Calculated properties

Calculations on PdIrSe6 [P-1] with r²SCAN+rVV10 yield an energy separation to the next valence band of the same spin of 0.25 eV.

Calculations on Zr2Ti2SbAs [I4mm] with r2SCAN meta-GGA yield an imaginary part of the interband dielectric function at 0.5 eV of 47, an imaginary part of the interband dielectric function at 0.75 eV of 33, an imaginary part of the interband dielectric function at 1 eV of 30, an imaginary part of the interband dielectric function at 1.25 eV of 29, an imaginary part of the interband dielectric function at 1.5 eV of 24 and an imaginary part of the interband dielectric function at 2 eV of 19.

With r²SCAN+U, we obtain for Y2MoO5 [Pnma] an average atomic basin volume of yttrium from Bader analysis of 11.6 Å^3, an average atomic basin volume of molybdenum from Bader analysis of 10.4 Å^3 and an average atomic basin volume of oxygen from Bader analysis of 11.5 Å^3.

Calculations on ScNi2Zn2 [C2/m] with r2SCAN meta-GGA yield an average atomic basin volume of scandium from Bader analysis of 10.2 Å^3, an average atomic basin volume of nickel from Bader analysis of 14.7 Å^3 and an average atomic basin volume of zinc from Bader analysis of 14.3 Å^3.

Calculations on RbAgPtF6 [P312] with r2SCAN meta-GGA yield a shear modulus of 6.7 GPa, a modulus of elasticity in tension of 18.4 GPa, a Poisson's ratio of 0.37, a ρ of 4.80 g/cm³, a bulk modulus of elasticity of 19.0 GPa and a universal elastic anisotropy index of 3.1.

With r²SCAN+U, we obtain for K2NaPuF8 [I4/mmm] a formation enthalpy of -3.27 eV/atom.

With r2SCAN meta-GGA, we obtain for SrAgZn2F8 [I-4] a magnetic Curie temperature of 1.1 K, a mean-field estimate of the ordering temperature of 1.3 K, a paramagnetic Curie temperature θp of 1.3 K, a bandwidth of the spin-wave dispersion of 1.0 meV, a spin stiffness D of 5.7 meV Å² and an exchange stiffness coefficient of 0.01 pJ/m.

With r2SCAN meta-GGA, we obtain for Ca2PdIn3 [Pmm2] a real relative permittivity (n² − k²) at 633 nm of -5.9 and an imaginary permittivity ε″ at 633 nm of 21.

Calculations on Cs3HgCl5 [Pnma] with r²SCAN + spin-orbit coupling yield a SOC-induced valence-band spin splitting of 0.00 meV, a valence-band linear Rashba/Dresselhaus spin-splitting coefficient of 0.00 eV Å, a conduction band spin-splitting energy of 0.00 meV and a SOC-induced spin-splitting parameter α (conduction band) of 0.00 eV Å.

Calculations on Rb2AgInAs2 [Ibam] with HSE06 hybrid DFT yield a theoretical electronic band gap of 0.85 eV.

With r²SCAN+U shifted to the HSE06 gap, we obtain for CrV3O8 [Cm] a zero-frequency electronic refractive index of 3.30, an optical permittivity ε_opt of 10.9, a real part of the complex refractive index at 589 nm of 2.47, a long-wavelength birefringence of 1.030, a birefringence at 589 nm of 0.722 and an E_onset (direct absorption, α = 1/μm) of 0.74 eV.

With r2SCAN meta-GGA, we obtain for RhPd5In2 [Pbam] an average atomic basin volume of rhodium from Bader analysis of 16.4 Å^3, an average atomic basin volume of palladium from Bader analysis of 16.3 Å^3 and an average atomic basin volume of indium from Bader analysis of 14.4 Å^3.

With r²SCAN+rVV10, we obtain for Hg3ReF6 [C2/m] a number of electrons in occupied 5d states per Hg atom of 10, a mean energy of the filled mercury 5d states measured from the Fermi level of -7.05 eV, a number of electrons in occupied 5d states per Re atom of 4.0, a mean energy of the filled rhenium 5d states measured from the Fermi level of -5.31 eV, a number of electrons in occupied 2p states per F atom of 5.5 and a mean energy of the filled fluorine 2p states measured from the Fermi level of -5.54 eV.

Calculations on AgCu2MnS4 [I-42m] with r2SCAN meta-GGA yield a C_abs/V of a small sphere in water (400–700 nm) of 16 μm²/μm³ and a C_abs/V of a small sphere in water (700–1350 nm) of 25 μm²/μm³.

With HSE06 hybrid DFT, we obtain for GdFeTeO6 [P-31c] a theoretical smallest valence-to-conduction band separation at the same k-point of 3.89 eV and a theoretical band gap with SOC of 3.85 eV.

Calculations on Pd2CuSb [Fm-3m] with r2SCAN meta-GGA yield an ωp of 6.73 eV, an rms electron group velocity at EF of 7.01 ×10⁵ m/s and a product of resistivity and mean free path of 8.70 ×10⁻¹⁶ Ω m².